rubidium tellurite in P321, No. 150, biaxially strained by +1.5% in the (0001) plane, cell otherwise fixed by PBEsol => elastic strain energy 1.923 meV per atom, mean in-plane stress σ∥ (positive = tensile) 0.872 GPa
ZnWO4 in P2/c, -1% uniaxial strain along [010] by PBEsol => elastic strain energy 0.493 meV per atom, applied uniaxial stress (σ > 0 for tension) -1.459 GPa